{"compound": "non-crystalline Al2O3 carrying 7.2 OH per nm² of surface", "system": "C atom (bonded to 2 H, N and C; one of 6 alike) of intact adsorbed Ta(NtBu)(NEt2)3, θ = 0.45 nm⁻²", "method": "HSE06 ΔSCF on r²SCAN+rVV10 geometries", "remark": "not checked against measurements; one small patch, and a learned potential made the glass; the surface is metastable, as it has a lower form; at best metastable, as a reacted form is lower", "core-level C 1s binding-energy shift (relative to C bonded to 2 H, N and C in gaseous Ta(NtBu)(NEt2)3, a mean over 6 such atoms) [eV]": -0.84}
{"compound": "OH-terminated α-cristobalite SiO2(101) bearing 4.9 single Si–OH groups per square nanometer", "system": "C atom (in C8H17N2Ni; bonded to 3 H and C; 3.1 Å above the adsorbate-free surface's top heavy atom; one of 4 alike) of the adsorbed product of the step O-H* + Ni(iPr-amd)2 → O-Ni(iPr-amd)* + HiPr-amd (iPr-amd = N,N'-diisopropylacetamidinato), θ = 0.61 nm⁻²", "method": "PBEsol ΔSCF on r²SCAN+rVV10 geometries", "remark": "not checked against measurements; the product may have lower forms", "C 1s core-level shift with respect to C bound to 4 H atoms in gaseous CH4 [eV]": -0.13}
{"compound": "non-crystalline HfO2 carrying 6.7 OH per nm² of surface", "system": "C atom (bonded to 2 H, and to O and 2 Hf of the surface) of intact adsorbed CH2, θ = 0.84 nm⁻²", "method": "PBEsol ΔSCF on r²SCAN+rVV10 geometries", "remark": "not checked against measurements; one small patch, and a learned potential made the glass; at best metastable, as a reacted form is lower; a bond of the surface opens", "C 1s core-level shift with respect to C bound to 4 H atoms in gaseous CH4 [eV]": -1.83}